Computed values

| compound | symmetry | method | colour CIELAB (L*) | colour CIELAB (a*) | colour CIELAB (b*) | colour CIELAB (C*) |
|---|---|---|---|---|---|---|
| Mg2Pt4Cu3 | C2/m | DFT-r2SCAN | 83 | 0.00 | 4 | 4 |
| Hf4ZrCu | P4/mmm | DFT-r2SCAN | 79 | 4 | 4 | 5 |